* Se2 Zr1 (space group R-3m): HSE06+D3 elastic tensor component C$_{33}$ 20.59 GPa, elastic tensor component C$_{44}$ 1.43 GPa, ν$_{H}$ 0.277
* Hf3 Rh4 V1 (space group I4/mmm): r2SCAN meta-GGA (remark: doubtful) elastic tensor component C$_{44}$ 67.27 GPa, ν$_{H}$ 0.426, v$_{L}$ (polycrystal) 4.253 km/s, polycrystalline transverse sound velocity 1.527 km/s, elastic Debye temperature θ$_{D}$ 202.9 K